heterobilayer of PtSSe over PtSe2, stacked AbC BaC, with atomic planes Se, Pt, S from the bottom up in the upper layer, stacking listed bottom to top, anions in uppercase, layers strained to a common in-plane lattice constant by HSE06 on r2SCAN+rVV10 geometries (remark: not checked against measurements) → calculated band gap 1.45 eV
a bilayer of GaSe-type GaInS2 (S-In-Ga-S from the bottom) on HfSe2 in AbC BccB stacking, sites lettered from the bottom, anions in capitals, strained to a common lattice by HSE06 on r2SCAN+rVV10 geometries (remark: not checked against measurements) → calculated band gap 1.20 eV
polar orthorhombic (Pca21) ZrO2 with N on 1.56% of the anion sites and F on 1.56% of the anion sites, zero stress, Zr32O62NF supercell, homogeneous polarization switching via the tetragonal phase by HSE06 on r2SCAN+rVV10 geometries → calculated band gap (at the transition state) 5.41 eV
SrZrO3 perovskite, Sr site shared with 1 La and 1 K per 8 formula units, min-energy config. found, stress = 0, SG Pm by DD-PBE0 on r2SCAN+rVV10 geometries (remark: not checked against measurements) → calculated band gap 5.79 eV
bilayer of PtSSe (S-Pt-Se from the bottom) in AbC BcA stacking, stacking listed bottom to top, anions in uppercase by optB86b-vdW (remark: not checked against measurements) → calculated band gap 0.82 eV
polar o-ZrO2 co-doped on the cation sublattice with Zn (3.12%) and Mo (3.12%), zero stress, one Zr30ZnMoO64 SQS supercell, best unconstrained minimum-energy path found for switching 32 f.u. by HSE06 on r2SCAN+rVV10 geometries → calculated band gap (at the transition state) 3.72 eV
barium-doped Hf0.5Zr0.5O2 in the polar Pca2_1 phase, Ba on 6.25% of cation sites with compensating V_O on 3.12% of O sites, (111) growth plane, 0% biaxial strain, disorder represented by a single quasi-random Hf15Zr15Ba2O62 supercell by HSE06 on r2SCAN+rVV10 geometries (remark: not checked against measurements) → calculated band gap (counting any defect levels) 5.32 eV
polar o-HfO2 co-doped on the cation sublattice with Sr (3.12%) and Ta (6.25%), zero stress, single Hf29Ta2SrO64 SQS, homogeneous polarization switching via the tetragonal phase by HSE06 on r2SCAN+rVV10 geometries → calculated band gap (at the transition state) 5.58 eV
α-In2Se3-type monolayer Ga2SeTe2 (Se-Ga-Te-Ga-Te, bottom to top), reversed form, fourfold metal above, in the cell of the polar form with fourfold metal below by HSE06 on r2SCAN+rVV10 geometries (remark: not checked against measurements; the polar form is unstable) → calculated band gap 0.92 eV
magnesium-doped Hf0.25Zr0.75O2 in the polar Pca2_1 phase, Mg on 6.25% of cation sites with compensating V_O on 3.12% of O sites, stress-free cell, one SQS of composition Zr23Hf7Mg2O62, uniform +P to -P reversal, polar ↔ spacer layers by HSE06 on r2SCAN+rVV10 geometries → calculated band gap (at the transition state) 5.36 eV
tetragonal (P42/nmc) Hf0.5Zr0.5O2 with La on 6.25% of the cation sites and W on 3.12% of the cation sites, stress-free, one quasi-random Zr15Hf14La2WO64 cell by PBEsol (remark: not checked against measurements) → calculated band gap (counting any defect levels) 2.90 eV
Al/P co-substituted HfO2 (monoclinic, P21/c) with cation fractions of 9.38% and 9.38%, respectively, zero stress, one Hf26Al3P3O64 special quasirandom structure (SQS) by HSE06 (remark: not checked against measurements) → calculated band gap (counting any defect levels) 5.63 eV
halite-type Zn0.67Mg0.33O with beryllium replacing 4.17% of the host cations, zero stress, one Zn30Mg16Be2O48 special quasirandom structure (SQS) by LDA (remark: the same calculation in HSE06 missed its lab check) → calculated band gap (counting any defect levels) 1.90 eV
polar orthorhombic (Pca21) Hf0.5Zr0.5O2 with Sr on 3.12% of the cation sites and compensating vacancies on 1.56% of the O sites, (111) film at -2% biaxial strain, one quasi-random Zr16Hf15SrO63 cell by PBEsol (remark: not checked against measurements) → calculated band gap (counting any defect levels) 3.61 eV
polar o-Hf0.5Zr0.5O2 co-doped on the cation sublattice with Ge (6.25%) and Ce (6.25%), zero stress, one Hf14Zr14Ge2Ce2O64 special quasirandom structure (SQS) by HSE06 (remark: not checked against measurements) → calculated band gap (counting any defect levels) 4.13 eV
polar orthorhombic (Pca21) HfO2 with Mg on 3.12% of the cation sites and Nb on 6.25% of the cation sites, stress-free, one quasi-random Hf29Nb2MgO64 cell, lowest unconstrained path found for polarization reversal in 32 formula units by HSE06 on r2SCAN+rVV10 geometries → calculated band gap (at the transition state) 4.71 eV
wurtzite GaN with Sr on 12.5% of the cation sites and Zr on 12.5% of the cation sites, stress-free, one quasi-random Ga36Sr6Zr6N48 cell, lowest unconstrained path found for polarization reversal in 48 formula units by HSE06 on r2SCAN+rVV10 geometries → calculated band gap (at the transition state) 2.14 eV
wurtzite GaN with Ca on 8.33% of the cation sites and Si on 8.33% of the cation sites, (0001) film at +2% biaxial strain, one quasi-random Ga40Ca4Si4N48 cell, uniform polarization reversal through the layered hexagonal structure by HSE06 on r2SCAN+rVV10 geometries → calculated band gap (at the transition state) 2.73 eV
monoclinic (P21/c) HfO2 with La on 12.5% of the cation sites and compensating vacancies on 3.12% of the O sites, with the dopants filling adjacent cation planes in turn, normal to the polar phase's a axis, unstrained Hf28La4O62 supercell by r2SCAN+rVV10 (remark: not checked against measurements) → calculated band gap (counting any defect levels) 3.95 eV
AbC AbC-stacked PtSSe/PtS2 heterobilayer with PtSSe on top, ordered Se-Pt-S from the bottom, stacking listed bottom to top, anions in uppercase, layers strained to a common in-plane lattice constant by r2SCAN+rVV10 (remark: not checked against measurements) → calculated band gap 1.15 eV
Y/W co-substituted HfO2 (monoclinic, P21/c) with cation fractions of 12.5% and 6.25%, respectively, zero stress, one Hf26Y4W2O64 special quasirandom structure (SQS) by HSE06 (remark: not checked against measurements) → calculated band gap (counting any defect levels) 3.86 eV
wurtzite GaN co-doped with Zn (25% of cation sites) and W (8.33% of cation sites), zero stress, one Ga32Zn12W4N48 special quasirandom structure (SQS) by HSE06 on r2SCAN+rVV10 geometries (remark: this method missed its lab check) → calculated band gap (counting any defect levels) 1.12 eV
wurtzite GaN co-doped with Be (12.5% of cation sites) and Sn (12.5% of cation sites), zero stress, one Ga36Be6Sn6N48 special quasirandom structure (SQS) by HSE06 on r2SCAN+rVV10 geometries (remark: this method missed its lab check) → calculated band gap (counting any defect levels) 2.36 eV
ZB GaN containing 16.7% strontium and 16.7% tin (cation basis), zero stress, one Ga32Sr8Sn8N48 special quasirandom structure (SQS) by HSE06 on r2SCAN+rVV10 geometries (remark: this method missed its lab check) → calculated band gap (counting any defect levels) 1.37 eV
antiparallel bilayer of GaSe-type InS on SnSe2 in AbC AccA stacking, stacking listed bottom to top, anions in uppercase, layers strained to a common in-plane lattice constant by r2SCAN+rVV10 (remark: not checked against measurements) → calculated band gap 1.13 eV
bilayer of GaSe-type Ga2SSe (S-Ga-Ga-Se from the bottom) on GaS in AbbA BaaB stacking, stacking listed bottom to top, anions in uppercase, layers strained to a common in-plane lattice constant by HSE06 on r2SCAN+rVV10 geometries (remark: not checked against measurements) → calculated band gap 2.77 eV
monoclinic (P21/c) ZrO2 with Y on 12.5% of the cation sites and compensating vacancies on 3.12% of the O sites, clamped to the polar phase's (001) plane at 0% biaxial strain, in its own lowest orientation, one quasi-random Zr28Y4O62 cell by PBEsol (remark: not checked against measurements) → calculated band gap (counting any defect levels) 3.54 eV
monoclinic (P21/c) Hf0.25Zr0.75O2 with Mg on 3.12% of the cation sites and compensating vacancies on 1.56% of the O sites, stress-free, one quasi-random Zr24Hf7MgO63 cell by HSE06 (remark: not checked against measurements) → calculated band gap (counting any defect levels) 5.36 eV
Al/Mo co-substituted Hf0.5Zr0.5O2 (monoclinic, P21/c) with cation fractions of 12.5% and 6.25%, respectively, zero stress, one Hf13Zr13Al4Mo2O64 special quasirandom structure (SQS) by r2SCAN+rVV10 (remark: not checked against measurements) → calculated band gap (counting any defect levels) 2.25 eV
polar orthorhombic (Pca21) ZrO2 with Zn on 3.12% of the cation sites and compensating vacancies on 1.56% of the O sites, (001) film at 0% biaxial strain, one quasi-random Zr31ZnO63 cell, lowest unconstrained path found for polarization reversal in 32 formula units by HSE06 on r2SCAN+rVV10 geometries → calculated band gap (at the transition state) 5.47 eV
HfO2 in the tetragonal P42/nmc phase with 3.12% anion-site N substitution and compensating vacancies on 1.56% of the O sites, coherent with the polar phase's (001) plane at 0% biaxial strain, in its own energetically preferred orientation, Hf32O61N2 simulation cell by HSE06 on r2SCAN+rVV10 geometries (remark: not checked against measurements; the tetragonal cell is distorted, and is tetragonal only on average) → calculated band gap (counting any defect levels) 5.07 eV
polar orthorhombic HfO2 with Ce substituting for 6.25% of the cations, (001) film, equibiaxial strain +3%, one SQS realization (Hf30Ce2O64), lowest unconstrained path found for polarization switching in 32 f.u. by HSE06 on r2SCAN+rVV10 geometries → calculated band gap (at the transition state) 3.88 eV